Computed values

| Compound | Space group | System | Method | Remark | Result | experimental value |
|---|---|---|---|---|---|---|
| YSc2Ag3S6 | P31m | - | PBEsol | - | ε_∞ (isotropic average) 8.503; zero-frequency electronic refractive index (directional average) 2.916 | - |
| Ti2WAl | P4/mmm | (110) slab, 11.4 Å thick | r²SCAN | - | WF 4.6 eV | - |
| Pt6CoAl2 | Fmmm | - | PET-OMat-S (machine-learned potential) | - | V/N 15 Å³/atom | - |
| Ga2Te3 | I41md | Si substituting for Ga, 1 in 12 | LDA | - | calculated largest gap near E_F 0.460 eV; calculated occupied-unoccupied gap 0.000 eV | undoped Ga2Te3 (F-43m): band gap 1.3 eV |
| NbNi3 | - | film, in (001) orientation,, ~14 Å thick, outermost Nb replaced by Sb | PBEsol | - | mean nearest-neighbor separation 2.484 Å; out-of-plane distance between the outermost atoms 12.15 Å; nearest-neighbor distance between a substituted site and the rest of the film 2.539 Å | - |
| Ta3Mo | Pmma | (100) slab, 11.5 Å thick | WC | - | WF 4.8 eV | - |
| HfCuGaAl | Pmmm | neutral Cu-on-Al antisite (Cu_Al), pure-element reservoirs, 32-atom supercell | MACE-MPA-0 (machine-learned potential) | - | defect formation energy 0.6 eV | - |
| Hg3Zn2SeTe4 | Imm2 | - | r²SCAN | - | lattice constant a 4.441 Å; b lattice parameter 4.459 Å; c-axis length 31.62 Å | - |
| In4AlGa5As8Bi2 | C2 | - | PET-OMat-S (machine-learned potential) | - | ΔH_f -0.2 eV atom⁻¹ | - |
| Ba2ZrTiO6 | P4mm | Sc dopant on a Ti site (Sc_Ti), 1 out of 4 | MVS | - | net μ_spin per cell 0.970 Bohr magnetons; largest atomic spin magnetic moment 0.104 Bohr magnetons | - |
| TaIr5 | Cmmm | (100) surface, 5.8 Å film | r2SCAN+SOC | doubtful: it includes the strain energy of another functional's geometry | surface energy per unit area 3.4 J m-2 | - |
| inverse Heusler Fe2CoSi | F-43m | (110) surface, 7.8 Å film | BEEF-vdW | - | WF 5.0 eV | - |
| Sc5AgSe8 | F-43m | - | N12 | - | directionally averaged hole effective mass (harmonic mean) 0.645 m₀ | - |
| Ta2CN | P-6m2 | Ti dopant on a Ta site (Ti_Ta) (site 1 of 4), 12.5% Ti-doped | OFR2 | - | average DOS within approximately ±0.4 eV of the Fermi level 0.520 states/eV per atom; spin polarisation in the vicinity of the Fermi level 3.11 %; net μ_spin per cell 1.151 Bohr magnetons; largest atomic spin magnetic moment 0.622 Bohr magnetons | - |
| molybdenum diphosphide (MoP2) | Cmc21 | - | WC | - | average DOS within approximately ±0.4 eV of the Fermi level 0.181 states/eV per atom | - |
| LaNiCuSi2 | P4/nmm | (100) surface, 6.1 Å film | r²SCAN | - | surface energy per unit area 1.5 J m-2 | - |
| MgIr2O6 | P42/mnm | (001) slab, 9.3 Å thick | HSE06 | - | calculated electronic band gap 0.0 eV | - |
| BaCu2O3 | Cmmm | - | LDA | - | average DOS within approximately ±0.4 eV of the Fermi level 0.316 states/eV per atom | - |
| YPdBC | P4/nmm | (100) surface, 7.4 Å film | r2SCAN+D3(BJ) | - | surface energy per unit area 2.1 J m-2 | - |
| BaYAgSSe2 | Cmcm | Bi dopant on a Se site (Bi_Se), 1 out of 12 | r2SCAN+rVV10 | - | calculated occupied-unoccupied gap 0.000 eV | - |
| In4NAs3 | P-4m2 | neutral In-site vacancy (V_In) (next to 2 N), pure-element reservoirs, 32-atom supercell | r2SCAN+rVV10 | doubtful: it includes the strain energy of another functional's geometry | defect formation energy 3.5 eV | - |
| Sn2S3Se | - | I dopant on a Se site (I_Se) in a sheet, 1 out of 6 | PBEsol | doubtful | substitution energy E_sub -0.1 eV | - |
| ZrPdSn | Pnma | (010) slab, 6.8 Å thick | PBEsol | - | mean nearest-neighbor separation 2.742 Å; separation of the film's two opposite outermost atomic planes 5.009 Å; minimum distance between any two atoms 2.611 Å | - |
| In3Ga2As4Sb | R3m | Hg dopant on a Ga site (Hg_Ga) (site 2 of 2), 1 out of 8 | PBEsol | - | calculated occupied-unoccupied gap 0.000 eV | - |
| CaTiIr2Ge | I-4m2 | neutral Ti-site vacancy (V_Ti), 25-site supercell | r²SCAN | - | average DOS within approximately ±0.4 eV of the Fermi level 0.575 states/eV per atom | - |
| HfSn3O8 | Immm | neutral O vacancy (site 1 of 3), 24-atom cell | r²SCAN | - | mean outward displacement of first-shell atoms from the defect site -0.050 Å; largest displacement of a host atom 0.077 Å | - |
| Sn3Ge2Si3 | P3m1 | neutral Si-on-Sn antisite (Si_Sn) (site 2 of 3), pure-element reservoirs, 32-atom supercell | LDA | doubtful: it includes the strain energy of another functional's geometry | defect formation energy 0.0 eV | - |
| Cr3Si | Pm-3n | - | LDA | - | average DOS within approximately ±0.4 eV of the Fermi level 0.697 states/eV per atom | - |
| YAuSi | P63mc | - | HISS | - | average DOS within approximately ±0.4 eV of the Fermi level 0.316 states/eV per atom | - |
| Hf5In2 | C2/m | (100) slab, 12.6 Å thick | PBEsol | - | average DOS within approximately ±0.2 eV of the Fermi level 1.137 states/eV per atom | - |
| In3Ga3AsSb5 | Cm | neutral In self-interstitial (In_i), 36-site supercell | r2SCAN+SOC | - | average DOS within approximately ±0.4 eV of the Fermi level 0.126 states/eV per atom | - |
| Fe5Si | Cmmm | - | N12 | - | average DOS within approximately ±0.2 eV of the Fermi level 0.858 states/eV per atom; spin polarisation in the vicinity of the Fermi level 21.24 %; largest atomic spin magnetic moment 2.139 Bohr magnetons | - |